{"compound": "Ti", "space_group": "P63/mmc", "system": "interstitial Rh", "method": "r²SCAN", "μ(Rh) [Bohr magnetons]": 0, "defect relaxation volume [Å³]": 15.4, "shortest Rh-Ti interatomic distance [angstrom]": 2.31}